{"compound": "Bi2CoMnO6", "space_group": "C2/c", "method": "r2SCAN+U and PBEsol+U", "highest polar LO phonon frequency [cm^-1]": 626}
{"compound": "PuRb2O2Cl4", "space_group": "C2/m", "method": "r2SCAN+rVV10 and HSE06", "highest polar LO phonon frequency [cm^-1]": 971}
{"compound": "Ba5SrS6", "space_group": "C2/m", "method": "r2SCAN and r2SCAN+rVV10", "highest polar LO phonon frequency [cm^-1]": 265}
{"compound": "CrCoAgF6", "space_group": "P-31c", "method": "r2SCAN+U and HSE06", "highest polar LO phonon frequency [cm^-1]": 593}
{"compound": "Hg3H2As2O8", "space_group": "C2/c", "method": "r2SCAN and r2SCAN+rVV10", "highest polar LO phonon frequency [cm^-1]": 2605}
{"compound": "LiMgAlH6", "space_group": "P321", "method": "r2SCAN", "highest polar LO phonon frequency [cm^-1]": 1708}
{"compound": "TiZnN2", "space_group": "I-42d", "method": "r2SCAN", "highest polar LO phonon frequency [cm^-1]": 818}
{"compound": "TiHfCa2O6", "space_group": "P21/c", "method": "r2SCAN", "highest polar LO phonon frequency [cm^-1]": 744}
{"compound": "HfMgBi2O6", "space_group": "R3", "method": "r2SCAN", "highest polar LO phonon frequency [cm^-1]": 697}
{"compound": "MgZnO2", "space_group": "I-42d", "method": "r2SCAN", "highest polar LO phonon frequency [cm^-1]": 661}
{"compound": "BaTiAs2O8", "space_group": "C2/m", "method": "r2SCAN", "highest polar LO phonon frequency [cm^-1]": 962}
{"compound": "MgLi2Br4", "space_group": "Cmmm", "method": "r2SCAN", "highest polar LO phonon frequency [cm^-1]": 343}